DFT-PBEsol predicts that the asymmetric Σ27 35.4° (1 -4 1)/(-11 -4 5) GB in CsCl-type RuAl with Al on Ru sites (3.53 antisite defects per nm², lowest-energy structure found) (remark: not checked against measurements) has an average segregation energy per antisite atom relative to a substitutional site in bulk RuAl (negative if bound) of -1.03 eV.
DFT-PBEsol predicts that the Al vacancy on the Al-terminated (101) surface of D0_22 Al3V (most stable termination, unreconstructed) (remark: not checked against measurements; a lower form of the defect may exist; this ideal face wouldn't be stable in equilibrium) has an E_f,eff (300 °C, stoichiometric bulk reference) of 0.37 eV.